PBEsol on HSE06 geometries run on bixbyite indium oxide, (N_O–Al_In) defect complex, charge +2, spin 1/2, on the In site with 6 O at a mean 2.19 Å, about C1 symmetry, nucleus: In with 6 O at 2.13 to 2.36 Å, 3.34 Å from the atom with the most spin finished: ¹¹⁵In nuclear quadrupole coupling constant = 190 MHz, Voronoi spin population of the atom = 0.013 electrons